| Crystal | System | Method | Remark | Binding energy (positive if bound) relative to interstitial H 2.3 Å into the amorphous SiO2 (Fermi level at the VBM of Si) [eV] | Binding energy (positive if bound) relative to interstitial H 2.3 Å into the amorphous SiO2 (Fermi level at mid-gap of Si) [eV] |
|---|---|---|---|---|---|
| an O vacancy with added H near the interface of SiO2 on Si(001) | 5.3 Å into the amorphous SiO2 from interface 1 | HSE06 | one site in one model; not checked against measurements | 0.50 | 0.50 |